compound	symmetry	system	functional	result
Na₂SrSnI₆	R3, #146	-	HISS	calculated largest gap near EF 3.963 eV; calculated occupied-unoccupied gap 3.963 eV
Mo₂IrNiGe₂ (001)	P4̄m2, #115	18.9 Å thick film	DFT-r2SCAN	density of states within about 0.2 eV of the Fermi energy 0.677 states/eV per atom; spin polarization P close to the Fermi level 0.85 %; max. atomic spin moment ms 0.913 μ_B